First-principles data

| Formula | Symmetry | Method | Particle elongation (Gibbs–Wulff construction) | ECS flatness | Fraction of the Wulff shape covered by the predominant {hkl} family [%] | Wulff-shape surface energy Σγ_hkl A_hkl/ΣA_hkl [J m⁻²] | 5 nm particle formation energy [eV per atom] | Sphericity of the equilibrium crystal shape |
|---|---|---|---|---|---|---|---|---|
| orthorhombic Zr3Fe4Si4 | Immm, no. 71 | r2SCAN | 1.04 | 1.12 | 41 | 2.024 | -0.386 | 0.95 |
| orthorhombic La4AsTe3 | Cmmm, no. 65 | r2SCAN+rVV10 | 1.01 | 1.011 | 67 | 0.66 | -1.674 | 0.81 |
| monoclinic Na3Mg2SbS6 | C2/m, no. 12 | r2SCAN+rVV10 | 1.04 | 1.02 | 57 | 0.51 | -1.124 | 0.839 |
| rhombohedral LaZrN2 | R-3m, no. 166 | r2SCAN+rVV10 | 1.04 | 1 | 93 | 1.33 | -1.666 | 0.83 |